With DFT-r2SCAN, we obtain for the (102) surface of BeSiB2O6 (Fdd2) a surface formation energy of 1.08 J/m². Calculations on the (10-12) surface of TaMo4N3 (P-6m2) with DFT-r2SCAN yield a surface formation energy of 2.95 J/m². Calculations on Re₂Cr₃C₄ (R3m, no. 160) with DFT-r2SCAN yield an enthalpy of formation of 0.08 eV atom⁻¹. With DFT-HSE06, we obtain for NbDy₂LiO₆ (R3, no. 146) (remark: 4f levels left out) a calculated E_g (direct) of 5.58 eV and a calculated electronic band gap E_g with SOC included of 5.46 eV. Calculations on InSc₃Te₆ (R3, no. 146) (temperature: 900, bands: hse06, carriers: holes, doping: 19) with AMSET without the carriers' screening of phonons (r2SCAN's bands fitted to HSE06's, with spin-orbit coupling) yield an AMSET-predicted Seebeck coefficient α at n_h = 10¹⁹ cm⁻³ and T = 900 K of 256 uV/K, a p-type PF_max (AMSET, 900 K) of 11.2 μW/(cm K²), a maximum p-type power factor along the best axis at 900 K from AMSET of 11.6 μW/(cm K²), an AMSET p-type PF_best/PF_worst at 900 K and the optimal doping for the best axis of 1.1 and a dimensionless figure of merit at 900 K, optimized over hole concentration, for an assumed phonon thermal conductivity of 0.58. Calculations on the (110) surface of Cu2Zn2SiS2Cl2 (I-4m2) with DFT-r2SCAN yield a surface formation energy of 0.27 J/m². Calculations on Y2GaP (Cmcm) with isotropic Eliashberg theory in r2SCAN yield an isotropic Eliashberg T_c of 0.0 K. Calculations on CoAlB₂O₆ (R3̄, no. 148) with r2SCAN+U yield a mean atomic volume of 7.9 A^3/atom. With DFT-r2SCAN, we obtain for B₂AsP (Pna2₁, no. 33) a mean atomic volume of 12.6 A^3/atom. With DFT-PBEsol, we obtain for a (011̄1) slab of Hf₂O (P3̄m1, no. 164) an E_vac − E_F of 3.35 eV. Calculations on Zr₄CN₃ (P6₃/mmc, no. 194) with DFT-r2SCAN yield a ρ(300 K) of 26.6 μΩ-cm. Calculations on Tl₃AsO₄ (P6₃, no. 173) (temperature: 300) with DFT-r2SCAN yield a maximum directional lattice thermal conductivity at 300 K from the Boltzmann transport equation with r2SCAN of 0.97 W m-1 K-1, an average LTC at 300 K excluding isotope scattering, from r2SCAN Boltzmann transport calculations of 0.62 W m-1 K-1, a fractional four-phonon contribution to the inverse lifetime of heat-carrying phonons at 300 K from Boltzmann transport theory at the r2SCAN level of 29.8 %, a mean free path above which phonons carry half of the heat at 300 K (Boltzmann transport, r²SCAN) of 12.8 nm, an aa component of the lattice thermal conductivity tensor at 300 K (BTE with r2SCAN force constants) of 0.45 W m-1 K-1 and a b-axis lattice thermal conductivity at 300 K from the Boltzmann transport equation with r2SCAN of 0.45 W m-1 K-1. Calculations on a (110) slab of RePb₂NaO₆ (Pa3̄, no. 205) with DFT-r2SCAN (remark: perhaps lowered by a distortion) yield a surface formation energy of 0.35 J/m². Calculations on Pd₃La₂Si₅ (Ibam, no. 72) with r2SCAN, for the best-conducting or the mean polarisation (remark: above a zero of ε1 at 1.58 eV that is too damped to count) yield an E_pl of the lowest plasmon mode (best-conducting or average polarization) of 15.39 eV. Calculations on InCd₁₄Na (Amm2, no. 38) with DFT-r2SCAN yield a mean atomic volume of 22.3 A^3/atom. Calculations on TaCuAg₂Te₄ (P4̄2m, no. 111) (temperature: 600, bands: hse06, carriers: holes, doping: 19) with derived from AMSET without the carriers' screening of phonons (r2SCAN's bands fitted to HSE06's, with spin-orbit coupling), and from the phonons' Boltzmann equation (r2SCAN) yield a figure of merit zT at 600 K and optimal hole doping, with κ_l scaled from its 300 K value of 0.78. With DFT-HSE06, we obtain for InAl(BO3)2 (R-3) a calculated E_g of 6.00 eV. With DFT-r2SCAN, we obtain for AgIrMg₂ (Fm3̄m, no. 225) a magnetic moment per atom of 0.00 μ_B/atom. Calculations on Zn3Te2Se (Cc) with r2SCAN+rVV10 yield a maximum directional lattice thermal conductivity at 300 K from the Boltzmann transport equation with r2SCAN of 11.40 W m-1 K-1. Calculations on Y₂Ca₂TeSe₃ (I4/mmm, no. 139) with DFT-r2SCAN yield an enthalpy of formation of -2.00 eV atom⁻¹. Calculations on the (151) surface of C49 TiSi2 (Cmcm) with r2SCAN+rVV10 yield a surface formation energy of 1.98 J/m². With r2SCAN+rVV10, we obtain for CsRb₃Se₂H₂I₂ (R3̄m, no. 166) a shear modulus μ of 5 GPa and a tensile modulus of 14 GPa. Calculations on TaIn₃Se₄ (I4̄3m, no. 217) with DD-r2SCANH with spin-orbit coupling yield an excess of the smallest direct bandgap over the fundamental bandgap at the DD-r2SCANH level of 0.00 eV. Calculations on Ga₅Zn₅SbAs₄S₅ (Pmm2, no. 25) with DFT-r2SCAN yield a density of 4.80 g/cm^3, a signed distance to the hull of all other phases (positive above) of 43 meV atom⁻¹ and an energy of cohesion of 3.17 eV atom⁻¹. Calculations on CuGe₂AsTe (P2₁/c, no. 14) with r2SCAN+rVV10 yield an enthalpy of formation of -0.02 eV atom⁻¹. Calculations on Fe3CoSi4 (P3) with DFT-PBEsol yield a bulk modulus B_0 of 237 GPa. With DFT-HSE06, we obtain for TiHfPb₂O₆ (R3, no. 146) a calculated E_g of 3.43 eV. Calculations on WB₂ (R3̄m, no. 166) (start: r²SCAN) with G₀W₀@r2SCAN yield a G0W0 electron lifetime at 2 eV of 10.5 fs, a λ_IMFP of electrons at an energy of 2 eV (G0W0) of 7.9 nm, a hot-hole lifetime at 2 eV (G0W0) of 19.4 fs, a hole IMFP at 2 eV (G0W0) of 9.2 nm and a λ_IMFP of electrons at an energy of 5 eV (G0W0) of 1.5 nm. Calculations on Nb₃TiO₆ (P6₃22, no. 182) with r2SCAN with the gap of HSE06, with independent particles yield an imaginary refractive index k of the film at 365 nm of 1.29 and a real part of the film's complex refractive index at 365 nm of 3.48. With r2SCAN+U, we obtain for Cr₇Au₃O₁₂ (P3̄1m, no. 162) a calculated E_g of 1.34 eV. Calculations on HgBi₃Ba₄O₁₂ (P4/m, no. 83) with r2SCAN+rVV10 yield a mean atomic volume of 15.9 A^3/atom. With DFT-HSE06, we obtain for CdMg₃Se₄ (P4̄3m, no. 215) (temperature: 300) a maximum directional lattice thermal conductivity κ_lat at T = 300 K (BTE with HSE06 force constants) of 9.60 W m-1 K-1, a directionally averaged lattice thermal conductivity κ_L of the isotopically pure crystal at 300 K from the HSE06 phonon BTE of 10.05 W m-1 K-1, a four-phonon scattering fraction for heat-carrying phonons at 300 K (BTE, HSE06) of 15.3 %, a phonon MFP at 50% of cumulative κ_L at 300 K from the HSE06 Boltzmann transport equation of 112.2 nm, a BTE-calculated a-axis lattice thermal conductivity κ_L at T = 300 K at the HSE06 level of 9.60 W m-1 K-1 and a HSE06-BTE κ_l ∥ b at 300 K of 9.60 W m-1 K-1.